Computed values

We ran r2SCAN on the Ti_Cu–S_Cu defect pair in copper [No. 225] (108-site supercell) (remark: this method missed its lab check on indium's pairs in Cu and Ag) and found that its binding energy (of the most stable configuration found, positive if they attract) is 0.359 eV.
We ran RPBE on r2SCAN+rVV10 geometries on one Sb atom on free-standing monolayer 1H-WS2 with two neighbouring empty S columns (remark: the same calculation in r2SCAN+rVV10 missed its lab check) and found that its binding energy (at its deepest site, against the free atom, positive if bound) is 2.25 eV, its energy relative to the free atom (at the transition state for passing through) is 2.05 eV, its energy relative to an adatom on the pristine sheet (at its deepest site) is -2.34 eV and its energy relative to an adatom on the pristine sheet (at the transition state for passing through) is 1.96 eV.
We ran RPBE on r2SCAN+rVV10 geometries on one Mn atom on free-standing graphene with a divacancy whose 4 rim atoms each carry one H (remark: the same calculation in r2SCAN+rVV10 missed its lab check) and found that its binding energy (at its deepest site, against the free atom, positive if bound) is 0.10 eV, its energy relative to the free atom (at the transition state for passing through) is 0.39 eV, its energy relative to an adatom on the pristine sheet (at its deepest site) is -0.33 eV and its energy relative to an adatom on the pristine sheet (at the transition state for passing through) is 0.16 eV.
When single antimony adatom on suspended monolayer MoS2 (1H polytype) without defects is calculated with RPBE on r2SCAN+rVV10 geometries (remark: the same calculation in r2SCAN+rVV10 missed its lab check), the binding energy (at its deepest site, against the free atom, positive if bound) is -0.20 eV and the energy relative to the free atom (at the transition state for passing through) is 6.65 eV.
We ran RPBE on r2SCAN+rVV10 geometries on one strontium atom on free-standing graphene with a double vacancy whose 4 edge atoms are replaced by nitrogen (remark: the same calculation in r2SCAN+rVV10 missed its lab check) and found that its binding energy (at its deepest site, against the free atom, positive if bound) is 4.79 eV, its energy relative to the free atom (at the transition state for passing through) is -1.29 eV, its energy relative to an adatom on the pristine sheet (at its deepest site) is -4.43 eV and its energy relative to an adatom on the pristine sheet (at the transition state for passing through) is -0.93 eV.
When one Na atom on free-standing graphene with a six-atom hole (one ring) whose 6 rim atoms each carry one F is calculated with RPBE on r2SCAN+rVV10 geometries (remark: the same calculation in r2SCAN+rVV10 missed its lab check), the binding energy (at its deepest site, against the free atom, positive if bound) is 1.04 eV, the energy relative to the free atom (at the transition state for passing through) is -0.66 eV, the energy relative to an adatom on the pristine sheet (at its deepest site) is -0.60 eV and the energy relative to an adatom on the pristine sheet (at the transition state for passing through) is -0.22 eV.
We ran PBEsol on rescaled r2SCAN geometries on the Ti-S pair (Ti on Al's site and S off-centre on a vacant Al site) in Al [Fm-3m] (108-site supercell, 4.44 Å apart, on lattice sites 4.88 Å apart, sharing 2 host neighbours, S beside 5 Al) (remark: the same calculation in r2SCAN missed its lab check on indium's pairs in Cu and Ag; takes r2SCAN's k-mesh correction, which is too large for this functional; may include binding to the vacancy beside S; the interaction reaches far, so further shells and periodic images may matter) and found that its binding energy (positive if they attract) is 0.139 eV.
We ran rev-vdW-DF2 on r2SCAN+rVV10 geometries on one Sn adatom on free-standing monolayer h-BN with a four-atom hole (one N and its three neighbours) whose 6 rim atoms each carry one H (remark: the same calculation in r2SCAN+rVV10 missed its lab check) and found that its binding energy (at its deepest site, against the free atom, positive if bound) is 0.66 eV, its energy relative to the free atom (at the transition state for passing through) is 1.03 eV, its energy relative to an adatom on the pristine sheet (at its deepest site) is -0.14 eV and its energy relative to an adatom on the pristine sheet (at the transition state for passing through) is 1.54 eV.
When single tungsten adatom on a suspended pristine graphene membrane is calculated with HSE06+rVV10 on r2SCAN+rVV10 geometries (remark: the same calculation in r2SCAN+rVV10 missed its lab check), the binding energy (at its deepest site, against the free atom, positive if bound) is 0.55 eV and the energy relative to the free atom (at the transition state for passing through) is 5.62 eV.
When one Rh atom on free-standing monolayer 1T-SnS2 with two S vacancies, one in each face and as close as they can be is calculated with RPBE on r2SCAN+rVV10 geometries (remark: the same calculation in r2SCAN+rVV10 missed its lab check), the binding energy (at its deepest site, against the free atom, positive if bound) is 5.04 eV, the energy relative to the free atom (at the transition state for passing through) is -3.11 eV, the energy relative to an adatom on the pristine sheet (at its deepest site) is -0.98 eV and the energy relative to an adatom on the pristine sheet (at the transition state for passing through) is 0.95 eV.
When single Mo atom on free-standing graphene with a six-atom vacancy (one ring removed) whose 6 edge atoms are substituted by N is calculated with rev-vdW-DF2 on r2SCAN+rVV10 geometries (remark: the same calculation in r2SCAN+rVV10 missed its lab check), the binding energy (at its deepest site, against the free atom, positive if bound) is 5.35 eV and the energy relative to an adatom on the pristine sheet (at its deepest site) is -5.00 eV.
We ran rev-vdW-DF2 on r2SCAN+rVV10 geometries on one Ag atom on free-standing monolayer h-BN with a single B vacancy, at 2% biaxial tension (remark: the same calculation in r2SCAN+rVV10 missed its lab check) and found that its binding energy (at its deepest site, against the free atom, positive if bound) is 3.77 eV, its energy relative to the free atom (at the transition state for passing through) is -2.71 eV, its energy relative to an adatom on the pristine sheet (at its deepest site) is -3.58 eV and its energy relative to an adatom on the pristine sheet (at the transition state for passing through) is -2.53 eV.
We ran rev-vdW-DF2 on single Li atom on suspended single-layer 1H-NbS2 with one V_S in the top face (remark: the same calculation in r2SCAN+rVV10 missed its lab check) and found that its binding energy (at its deepest site, against the free atom, positive if bound) is 3.49 eV, its energy relative to the free atom (at the transition state for passing through) is -0.20 eV, its energy relative to bulk Li (at its deepest site) is -1.93 eV, its energy relative to bulk Li (at the transition state for passing through) is 1.36 eV, its energy relative to an adatom on the pristine sheet (at its deepest site) is 0.27 eV and its energy relative to an adatom on the pristine sheet (at the transition state for passing through) is 3.56 eV.
When lone palladium atom on a free-standing one-layer 1T-SnS2 membrane with two S vacancies, one in each face and as near each other as possible is calculated with RPBE on r2SCAN+rVV10 geometries (remark: the same calculation in r2SCAN+rVV10 missed its lab check), the binding energy (at its deepest site, against the free atom, positive if bound) is 3.32 eV, the energy relative to the free atom (at the transition state for passing through) is -1.93 eV, the energy relative to an adatom on the pristine sheet (at its deepest site) is -0.94 eV and the energy relative to an adatom on the pristine sheet (at the transition state for passing through) is 0.45 eV.
We ran HSE06+rVV10 on r2SCAN+rVV10 geometries on In adatom on a free-standing 1T-HfS2 monolayer containing a single top-layer S vacancy (remark: the same calculation in r2SCAN+rVV10 missed its lab check) and found that its binding energy (at its deepest site, against the free atom, positive if bound) is 2.56 eV, its energy relative to the free atom (at the transition state for passing through) is 1.39 eV, its energy relative to an adatom on the pristine sheet (at its deepest site) is -0.35 eV and its energy relative to an adatom on the pristine sheet (at the transition state for passing through) is 3.60 eV.
When the Ti-C pair (Ti on Ru's site and interstitial C) in Ru [P63/mmc] (96-site supercell) is calculated with r2SCAN (remark: not checked against measurements), the binding energy (of the most stable configuration found, positive if they attract) is 0.497 eV.
When a single Pd atom on freestanding monolayer h-BN with a single B vacancy whose 3 rim atoms are exchanged for O is calculated with r2SCAN+rVV10 (remark: this method missed its lab check), the binding energy (at its deepest site, against the free atom, positive if bound) is 1.32 eV, the energy relative to the free atom (at the transition state for passing through) is 1.09 eV, the energy relative to bulk Pd (at its deepest site) is 3.12 eV, the energy relative to bulk Pd (at the transition state for passing through) is 5.53 eV, the energy relative to an adatom on the pristine sheet (at its deepest site) is -0.03 eV and the energy relative to an adatom on the pristine sheet (at the transition state for passing through) is 2.38 eV.
We ran rev-vdW-DF2 on r2SCAN+rVV10 geometries on Re adatom on free-standing single-layer 1H-MoS2 with a 21.8° tilt boundary of 5- and 7-fold rings containing S-S bonds (remark: the same calculation in r2SCAN+rVV10 missed its lab check; a second code binds it more weakly) and found that its binding energy (at its deepest site, against the free atom, positive if bound) is 8.10 eV.
We ran PBEsol on rescaled r2SCAN geometries on the Al-O pair (Al on Si's site and O off-centre on a vacant Ni site) in NiSi [Pnma] (MnP type structure, 96-site supercell, 1.85 Å apart, on lattice sites 2.31 Å apart, sharing no host neighbours, O beside 2 Si) (remark: not checked against measurements; may include binding to the vacancy beside O) and found that its binding energy (positive if they attract) is 0.589 eV.
We ran RPBE on r2SCAN+rVV10 geometries on one Li atom on free-standing monolayer GaSe with one Se vacancy in the upper face (remark: the same calculation in r2SCAN+rVV10 missed its lab check; a site away from the opening is lower) and found that its binding energy (at its deepest site, against the free atom, positive if bound) is 1.82 eV and its energy relative to an adatom on the pristine sheet (at its deepest site) is -0.94 eV.
When Ru adatom on a free-standing 1T-HfS2 monolayer containing a single top-layer S vacancy is calculated with r2SCAN+rVV10 (remark: this method missed its lab check; may not be converged), the binding energy (at its deepest site, against the free atom, positive if bound) is 5.50 eV, the energy relative to the free atom (at the transition state for passing through) is -3.50 eV, the energy relative to bulk Ru (at its deepest site) is 1.17 eV, the energy relative to bulk Ru (at the transition state for passing through) is 3.17 eV, the energy relative to an adatom on the pristine sheet (at its deepest site) is -0.97 eV and the energy relative to an adatom on the pristine sheet (at the transition state for passing through) is 1.03 eV.
When interstitial N paired with Al substituting for Mo in molybdenum [No. 229] (108-site supercell, 3.53 Å apart, sharing 2 host neighbours, N beside 6 Mo) is calculated with PBEsol on rescaled r2SCAN geometries (remark: not checked against measurements; the interaction reaches far, so further shells and periodic images may matter), the binding energy (positive if they attract) is 0.160 eV.
We ran rev-vdW-DF2 on r2SCAN+rVV10 geometries on a single Ga atom on unsupported monolayer hexagonal BN with a one-ring, six-atom pore (remark: the same calculation in r2SCAN+rVV10 missed its lab check) and found that its binding energy (at its deepest site, against the free atom, positive if bound) is 4.31 eV and its energy relative to an adatom on the pristine sheet (at its deepest site) is -4.00 eV.
We ran RPBE on r2SCAN+rVV10 geometries on single Rh atom on freestanding 1H-MoTe2 monolayer with an Te divacancy formed by removing the top and bottom Te atoms of one column (remark: the same calculation in r2SCAN+rVV10 missed its lab check) and found that its binding energy (at its deepest site, against the free atom, positive if bound) is 4.10 eV, its energy relative to the free atom (at the transition state for passing through) is -3.68 eV, its energy relative to an adatom on the pristine sheet (at its deepest site) is -1.59 eV and its energy relative to an adatom on the pristine sheet (at the transition state for passing through) is -1.17 eV.